formula & symmetry & case & functional & remark & electron affinity (EA) [eV] & measured \\
\hline
monoclinic ordered Hg0.75Zn0.25S (010) & Cm, no. 8 & d_slab = 8.1 Å & HISS+SOC & - & 4.33 & - \\
paratellurite (TeO2) & - & (101) facet, d_slab = 4.1 Å & WC & - & 3.31 & - \\
CdZn4S2Se3 & R3m & (11-20) surface, 7.9 Å film & optB86b-vdW & - & 4.14 & - \\
Si3Ge2Sn & I-4m2 & (100) surface, 8.0 Å film, hydrogen-capped & HSE06 & - & 3.32 & - \\
tetragonal Cs2RhF4Cl2 (100) & I4/mmm, no. 139 & d_slab = 6.9 Å & HSE06 & - & 5.30 & - \\
ScTe4 & - & (100) film, about 13 Å thick & r2SCAN & - & 4.76 & - \\
SrRh2O6 & P-31m & (11-20) surface, 7.8 Å film & PBEsol & doubtful & 5.69 & - \\
trigonal Pb3Sn3S2Se4 (10-10) & P-3m1, no. 164 & d_slab = 7.3 Å & PBEsol & - & 4.25 & - \\
hexagonal NaGeSb (10-10) & P63mc, no. 186 & d_slab = 7.0 Å & r2SCAN & - & 3.39 & - \\
triclinic LiC2HO2 (010) & P-1, no. 2 & d_slab = 9.4 Å & r2SCAN & - & 3.07 & - \\
tetragonal In2GaAsSb2 (100) & I-4m2, no. 119 & d_slab = 6.6 Å & HISS+SOC & - & 4.37 & - \\
tetragonal BaAl2Te4 (100) & P4/nbm, no. 125 & d_slab = 8.4 Å & LDA & - & 3.70 & - \\
hexagonal PtS2 & P63mc, no. 186 & two-dimensional crystal, layer count 2 & TASK & doubtful & 4.53 & - \\
Ge6SnSe8 & R-3 & sheet, 2 layers & rVV10 & - & 5.06 & - \\
ZnO & Pnma & (001) surface, 5.2 Å film & LDA & - & 4.29 & ZnO (P63mc): electron affinity 4.5 eV \\
trigonal BeZnTe2 (11-20) & P3m1, no. 156 & d_slab = 10.3 Å & HSE12s & - & 3.11 & - \\
Li2PbF6 & P-31m & (11-20) surface, 10.1 Å film & HISS & - & 6.89 & - \\
TlOCl & Pmmn & sheet, 2 layers & r2SCAN+rVV10 & - & 6.55 & - \\
orthorhombic Bi2O3 (010) & Pbcn, no. 60 & d_slab = 7.8 Å & HISS & - & 1.79 & - \\
hexagonal YFBr2 & P63/mmc, no. 194 & two-dimensional crystal, layer count 2 & rSCAN & - & 3.47 & - \\
Rb2HfCl6 & - & film, in (10-11) orientation,, roughly 12 Å in thickness, corresponding to a {111} face of the cubic parent & r2SCAN & - & 2.54 & - \\
KCuCl2 & - & film, in (11-20) orientation,, ~10 Å thick, indexed on the ordered crystal's axes, outermost K replaced by Na & HISS & - & 1.96 & - \\
Pb2SnS3 & Imm2 & (010) surface, 8.8 Å film & r2SCAN & - & 3.20 & - \\
orthorhombic GaAl2As3 (010) & Pmn21, no. 31 & d_slab = 12.1 Å & mTASK & - & 3.51 & - \\